First-principles data

Hf4Ti3CN6 (R3m), Mo substituting for Hf (site 4 of 4), 25% Mo; DFT-PBEsol; near-Fermi-level density of states (DOS, window half-width ≈ 0.4 eV): 0.409 states/eV per atom
SrFeCr2O8 (P-3), substitutional F on the O site (1-fold site), 1 in 24; DFT-r2SCAN; near-Fermi-level density of states (DOS, window half-width ≈ 0.4 eV): 0.225 states/eV per atom; spin polarization ratio near the Fermi energy: -55.34 %; net spin magnetization integrated over the cell: 15 μ_B; maximum spin magnetic moment on a single atom: 3.775 μ_B
Ca2Rh3CuSb4 (P-4m2), neutral missing Sb atom (site 2 of 3), 30-atom cell; rev-vdW-DF2; near-Fermi-level density of states (DOS, window half-width ≈ 0.4 eV): 0.596 states/eV per atom
Ni7Ag2 (P-31m); DFT-HSE06; near-Fermi-level density of states (DOS, window half-width ≈ 0.4 eV): 0.336 states/eV per atom; spin polarization ratio near the Fermi energy: -49.58 %; maximum spin magnetic moment on a single atom: 0.929 μ_B
Zr3Ta4C7 (P-1), neutral C vacancy (site 1 of 4), 42-atom cell; DFT-r2SCAN; near-Fermi-level density of states (DOS, window half-width ≈ 0.4 eV): 0.228 states/eV per atom
Zr6VSb2 (P-62m); DFT-PBEsol; near-Fermi-level density of states (DOS, window half-width ≈ 0.4 eV): 0.859 states/eV per atom; Voigt–Reuss–Hill shear modulus: 51.39 GPa; E_VRH: 134.3 GPa; c11: 182.8 GPa; c12: 106.4 GPa; c13: 82.06 GPa
La2Rh3Au (R-3m), neutral missing Rh atom, 24-atom cell; DFT-HSE06; near-Fermi-level density of states (DOS, window half-width ≈ 0.4 eV): 0.515 states/eV per atom
AlB2-type ScB2, substitutional Ga on the Sc site, 5.56% Ga; DFT-r2SCAN; near-Fermi-level density of states (DOS, window half-width ≈ 0.4 eV): 0.260 states/eV per atom
Ta16Ru2C9 (R3m), far pair; DFT-HSE06; near-Fermi-level density of states (DOS, window half-width ≈ 0.4 eV): 0.330 states/eV per atom
Sc3Se (Pnma), substitutional In on the Sc site (14-fold site), 1 in 24; DFT-HSE06; near-Fermi-level density of states (DOS, window half-width ≈ 0.4 eV): 0.616 states/eV per atom
LaSc2O4 (I4_1/amd), substitutional Lu on the Sc site, 1 in 8; optB88-vdW; near-Fermi-level density of states (DOS, window half-width ≈ 0.4 eV): 0.409 states/eV per atom
Sc4RuZnGa2 (R-3m), Ir substituting for Ru, 1 in 4; r²SCAN+D3(BJ)-ATM; near-Fermi-level density of states (DOS, window half-width ≈ 0.4 eV): 0.429 states/eV per atom
NbW3S3Se5 (P3m1), substitutional P on the S site (site 1 of 3), 1 in 9; r²SCAN+D3(BJ); near-Fermi-level density of states (DOS, window half-width ≈ 0.4 eV): 0.320 states/eV per atom
PdZn7 (Fm-3m), substitutional In on the Zn site (next to 12 Zn), 1 in 28; AM05; near-Fermi-level density of states (DOS, window half-width ≈ 0.4 eV): 0.277 states/eV per atom
V2Cr3 (I4/mmm), substitutional Ta on the vanadium site, 1 in 10; HISS; near-Fermi-level density of states (DOS, window half-width ≈ 0.4 eV): 0.528 states/eV per atom
Hf2Zr4TiN7 (Cm); DFT-HSE06; near-Fermi-level density of states (DOS, window half-width ≈ 0.4 eV): 0.291 states/eV per atom
Mn5Si3-type Zr5Si3 (P63/mcm); optB88-vdW; near-Fermi-level density of states (DOS, window half-width ≈ 0.4 eV): 0.548 states/eV per atom
TiIrCuAl (F-43m), neutral Cu-on-Al antisite defect, 32-atom cell; DFT-PBEsol; near-Fermi-level density of states (DOS, window half-width ≈ 0.4 eV): 0.672 states/eV per atom
NbPtCu4 (F-43m); DFT-PBEsol (remark: doubtful: the average over energy may be far from the value at the Fermi level itself, and can even change the other way); near-Fermi-level density of states (DOS, window half-width ≈ 0.4 eV): 0.489 states/eV per atom
WGe2 (Fmmm); TM; near-Fermi-level density of states (DOS, window half-width ≈ 0.4 eV): 0.256 states/eV per atom
Ta2CrSe4Te2 (P3m1), Bi substituting for Ta (site 1 of 2), 1 in 8; rVV10; near-Fermi-level density of states (DOS, window half-width ≈ 0.4 eV): 0.559 states/eV per atom; spin polarization ratio near the Fermi energy: 22.78 %; net spin magnetization integrated over the cell: 7.489 μ_B; maximum spin magnetic moment on a single atom: 2.275 μ_B
Mn2RhSe4 (P1), neutral Se vacancy (next to 4 Mn and 1 Rh), 35-atom cell; DFT-r2SCAN; near-Fermi-level density of states (DOS, window half-width ≈ 0.4 eV): 0.316 states/eV per atom; spin polarization ratio near the Fermi energy: -35.32 %; net spin magnetization integrated over the cell: 2.905 μ_B; maximum spin magnetic moment on a single atom: 4.358 μ_B
Cr2Ti3CN4 (R3m); r²SCAN+rVV10; near-Fermi-level density of states (DOS, window half-width ≈ 0.4 eV): 0.307 states/eV per atom; spin polarization ratio near the Fermi energy: -2.81 %; maximum spin magnetic moment on a single atom: 2.441 μ_B
Sr3V2O5H2 (Immm), substitutional N on the O site (site 1 of 3), 5% N; r²SCAN+D3(BJ) (remark: not the ground state); near-Fermi-level density of states (DOS, window half-width ≈ 0.4 eV): 0.163 states/eV per atom; spin polarization ratio near the Fermi energy: 98.85 %; net spin magnetization integrated over the cell: 15 μ_B; maximum spin magnetic moment on a single atom: 1.459 μ_B